Simulation summary

- Ag5Au5Ba2 (Pmmm, orthorhombic), Vac_Ag^{0} center (next to 3 Ag and 5 Au), periodic cell with 24 atoms: DFT (r2SCAN) density of states N(E) averaged over approximately E_F ± 0.4 eV 0.366 states/eV per atom